{"compound": "bare (101)-oriented anatase TiO₂ substrate", "system": "ordered monolayer of the thiol C12H26S (R-SH → RS* + H*, R = dodecyl, H* on a surface anion), molecular coverage 5.17 nm⁻², 2 per periodic cell", "method": "r²SCAN+rVV10 on rev-vdW-DF2 geometries", "remark": "this kind of calculation missed its lab check; such changes were mostly too negative; protons moved, so the layer isn't quite the equation's product", "vacuum level shift ΔE_vac on coating, excluding band bending [eV]": -1.26}
{"compound": "polar orthorhombic (Pca21) ZrO2 with Ti on 6.25% of the cation sites", "system": "(001) film at -3% biaxial strain, one quasi-random Zr30Ti2O64 cell, single domain, axis 1 the long one and 3 along the polarization as counted from fluorite", "method": "r²SCAN+rVV10", "remark": "not checked against measurements", "e31 piezoelectric coefficient [C m⁻²]": -0.82, "e32 piezoelectric coefficient [C m⁻²]": -2.37, "e15 piezoelectric coefficient [C m⁻²]": -0.04, "e24 piezoelectric coefficient [C m⁻²]": 0.96}
{"compound": "diamond cubic elemental silicon", "space_group": "Fd-3m", "system": "Ag on a lattice site adjacent to H in an interstitial position, charge -1, spin 1/2, about Cs symmetry, nucleus: H with 1 Si at 1.55 Å and 1 Ag at 1.76 Å, part of the defect, 2.92 Å from the atom with the most spin", "method": "HSE06", "remark": "not fully relaxed", "¹H isotropic hyperfine coupling constant [MHz]": -0.98, "axial component b of the ¹H hyperfine tensor (with A∥ = a + 2b) [MHz]": -1.54, "atomic spin population (Voronoi partitioning) [electrons]": 0.024}
{"compound": "polar orthorhombic (Pca21) Hf₀.₅Zr₀.₅O₂", "system": "single-domain (111) epitaxial film at 0% in-plane biaxial strain, single Hf₁₆Zr₁₆O₆₄ SQS, 1 ∥ long axis, 3 ∥ polarization defined relative to the fluorite phase", "method": "r²SCAN+rVV10", "remark": "not checked against measurements", "e33 piezoelectric coefficient [C m⁻²]": -1.51, "e31 piezoelectric coefficient [C m⁻²]": -1.60, "e32 piezoelectric coefficient [C m⁻²]": -1.65, "e15 piezoelectric coefficient [C m⁻²]": -0.24, "e24 piezoelectric coefficient [C m⁻²]": 0.68}
{"compound": "intergranular self-diffusion of ruthenium along the (11-21)[1-100] symmetrical tilt boundary in its hcp phase", "method": "r2SCAN", "remark": "this method missed its lab check", "E_vf of Ru [eV]": 1.93, "Ru self-interstitial atom formation energy [eV]": 6.22}
{"compound": "a-InGaZnO₄ functionalized with OH at 6.9 groups/nm²", "system": "surface O atom (bonded to Ga and In, and to Ti of the adsorbate; 0.4 Å below the adsorbate-free surface's top heavy atom) beside the adsorbed product of the step O-H* + Ti(NMe2)4 → O-Ti(NMe2)3* + HNMe2, coverage = 0.86/nm2", "method": "r²SCAN+rVV10", "remark": "one small patch, and a learned potential made the glass; the surface is metastable, as it has a lower form; the product may have lower forms", "oxygen–gallium bond length [angstrom]": 1.96, "oxygen–indium bond length [angstrom]": 2.09, "bond length between surface O and adsorbate Ti [angstrom]": 1.90}
{"compound": "hydroxylated monoclinic HfO₂(-111) surface (2.3 terminal OH/nm², 2.3 bridging OH/nm²)", "system": "surface Hf atom (bonded to 6 O and H; 1.6 Å below the adsorbate-free surface's top heavy atom; one of 2 alike) beside intact adsorbed Si2H6, coverage = 0.76/nm2", "method": "r²SCAN ΔSCF on r²SCAN+rVV10 geometries", "remark": "its lab check passed, but had no case like this; its calibration, in a metal, may not carry over; less sure for a transition metal in a compound", "Hf 4f7/2 BE (vs. E_vac of the adsorbate-free surface, one-point calibration to experiment) [eV]": 21.34}
{"compound": "excess Mg atom in non-crystalline Al₂O₃", "system": "q = +2, midgap Fermi level, mean over the most stable site in each supercell", "method": "PBEsol on r²SCAN geometries", "remark": "not checked against measurements; a learned potential made the glass", "incorporation energy with respect to bulk Mg [eV]": -2.09, "E_sol vs. isolated Mg atom [eV]": -3.81}